Calculated properties

According to SCAN, BeWO$_4$ (beryllium tungstate) in F$\bar{4}$3m has a heat of formation of -2.50 eV/atom.

According to PBEsol, Sn$_2$AgPd in P$\bar{3}$m1 has a heat of formation of -0.29 eV/atom.

In the lab, CuGaTe2 (I-42d) shows a formation enthalpy of -168.2 kJ/mol. According to PBEsol, chalcopyrite copper gallium ditelluride has a heat of formation of -0.24 eV/atom.

At the PBE level, TiWCSi in Pmm2 (remark: doubtful: it includes the strain energy of another functional's geometry) shows a heat of formation of -0.16 eV/atom.

According to r²SCAN, VNbN$_2$ in P$\bar{6}$m2 has a heat of formation of -1.27 eV/atom.

At the LDA level, Li$_7$NaSe$_4$ in P$\bar{4}$3m shows a heat of formation of -1.25 eV/atom.

According to PBEsol, Mo$_2$TaTi in Fm$\bar{3}$m has a heat of formation of -0.12 eV/atom.

At the r²SCAN level, D019 InTi$_3$ shows a heat of formation of -0.19 eV/atom.

According to r²SCAN, Ta2NbN3 in P-6 has a heat of formation of -1.35 eV/atom.

At the PBEsol+D3(BJ) level, Na2HgI4 in P-42m (remark: doubtful: it includes the strain energy of another functional's geometry) shows a heat of formation of -1.09 eV/atom.

At the PBE level, AlNaGe in P4/nmm shows a heat of formation of -0.19 eV/atom.

In experiments on AlP (F-43m), the formation enthalpy is -39.3 kcal/mol, or -0.852 eV/atom (298 K). At the PBEsol level, zinc-blende aluminium phosphide in F$\bar{4}$3m shows a heat of formation of -0.57 eV/atom.

At the PBE level, AgMo in P4/nmm shows a heat of formation of 0.42 eV/atom.

At the PET-OMAD-S (machine-learned potential) level, WMoN in I-4m2 shows a heat of formation of -0.32 eV/atom.

According to PBEsol, Mo$_2$Ti$_2$CN in I$\bar{4}$m2 has a heat of formation of -0.68 eV/atom.

According to revPBE, Sn$_2$CuAu in P$\bar{3}$m1 has a heat of formation of -0.02 eV/atom.